| Compound | Space group | System | Theory | Remark | Result | expt. |
|---|---|---|---|---|---|---|
| orthorhombic Zn3Cd4Se7 | Imm2 | - | DFT-PBE | - | harmonic average of the effective mass of holes over crystal directions 0.202 m_e | - |
| tetragonal NbInO4 | P-4m2 | at a pressure of 4 GPa | DFT-r2SCAN | - | harmonic average of the effective mass of holes over crystal directions 1.504 m_e | - |
| rhombohedral TiSnMn2O6 | R3 | - | DFT-PBEsol | - | harmonic average of the effective mass of holes over crystal directions 1.420 m_e; maximum atom-resolved spin moment 4.331 μ_B | - |
| trigonal SiC | P3m1 | - | GFN1-xTB (tight binding) | - | harmonic average of the effective mass of holes over crystal directions 0.922 m_e | SiC (6H, P63mc): hole mass = 1 m_e (p-type, Hall measurements) |
| monoclinic ordered Sn0.25Ge0.75Se | Pm | uniaxially strained by -3.6% along [010] | GLLB-SC | - | harmonic average of the effective mass of holes over crystal directions 0.367 m_e | - |
| monoclinic SbGa4PAs4 | Cm | - | DFT-PBEsol | doubtful: the gap is so narrow that the bands may be inverted | harmonic average of the effective mass of holes over crystal directions 0.531 m_e | - |
| tetragonal HgCu2I4 | - | - | DFT-r2SCAN | - | harmonic average of the effective mass of holes over crystal directions 0.524 m_e | - |
| rhombohedral ordered In0.25Al0.75P | R3m | - | WC | - | harmonic average of the effective mass of holes over crystal directions 0.336 m_e | - |
| trigonal CsSbP2O8 | P-3 | uniaxially strained by +0.8% along [0001] | DFT-r2SCAN | doubtful | harmonic average of the effective mass of holes over crystal directions 2.471 m_e | - |
| Zn8Se7Te | R3m | -1.5% uniaxial strain along [0001] | DFT-PBEsol | - | harmonic average of the effective mass of holes over crystal directions 0.281 m_e; strain energy 1.641 meV/atom; longitudinal stress in uniaxial tension (+) or compression (−) -1.448 GPa | - |
| tetragonal BiLiCs2Br6 | P4/mmm | - | DFT-PBE | - | harmonic average of the effective mass of holes over crystal directions 1.714 m_e | - |
| cubic Zr2SrBaO6 | Fm-3m | - | WC | doubtful | harmonic average of the effective mass of holes over crystal directions 1.199 m_e | - |
| Cd2SSe | I212121 | +1% biaxial strain in the (001) plane | DFT-PBEsol | - | harmonic average of the effective mass of holes over crystal directions 0.198 m_e; strain energy 0.621 meV/atom; mean in-plane normal stress in the tension-positive convention 0.437 GPa | - |
| ScGe2SbS5 | - | sheet, +0.5% biaxial strain in its plane | SCAN | - | harmonic average of the effective mass of holes over crystal directions 0.590 m_e | - |
| NaAl2NbO6 | P4mm | - | DFT-PBE | doubtful: the gap is so narrow that the bands may be inverted | harmonic average of the effective mass of holes over crystal directions 1.476 m_e | - |
| tetragonal Sc2O2S | I4/mmm | with the lattice vectors of Sc2O2Se | DFT-PBE | - | harmonic average of the effective mass of holes over crystal directions 0.663 m_e | - |
| tetragonal BSbO4 | I-4 | - | WC | doubtful | harmonic average of the effective mass of holes over crystal directions 2.974 m_e | - |
| MgSnZn2O4 | Cm | +1.5% uniaxial strain along [001] | rev-vdW-DF2 | - | harmonic average of the effective mass of holes over crystal directions 1.357 m_e; strain energy 0.513 meV/atom; longitudinal stress in uniaxial tension (+) or compression (−) 1.077 GPa | - |
| monoclinic Y2Cl3 | C2/m | +3.6% (001) biaxial strain | AM05 | doubtful | harmonic average of the effective mass of holes over crystal directions 2.669 m_e | - |
| LaBiAl2O6 | Imm2 | - | DFT (LDA) | doubtful | harmonic average of the effective mass of holes over crystal directions 1.563 m_e | - |
| Cs2NaYCl6 | Fm-3m | - | GLLB-SC | doubtful | harmonic average of the effective mass of holes over crystal directions 2.130 m_e | - |
| ordered In0.5Ga0.5S | - | 2D sheet, with the lattice vectors of InGaSe2 | DFT (LDA) | doubtful | harmonic average of the effective mass of holes over crystal directions 2.148 m_e | - |
| Hf3ZrO8 | P-42m | -1% uniaxial strain along [001] | GLLB-SC | doubtful | harmonic average of the effective mass of holes over crystal directions 1.439 m_e | - |
| orthorhombic ZrGe3O8 | C222 | - | WC | doubtful | harmonic average of the effective mass of holes over crystal directions 2.855 m_e | - |